[GGA-PBEsol] ordered Rb2Cd0.5Zn0.5Sn [C2/m], In_Zn center, sublattice concentration 1/4: theoretical gap between filled and empty levels = 0.000 eV
[r2SCAN meta-GGA] RuIr3Si2 [Pmc21], Ni substituting for Si (10-fold site), 6.25% Ni: lattice constant a = 3.990 Å, lattice constant b = 7.568 Å, lattice constant c = 5.285 Å, mean distance from the doped site to its 10 nearest neighbours = 2.604 Å, change in volume per atom = -0.186 %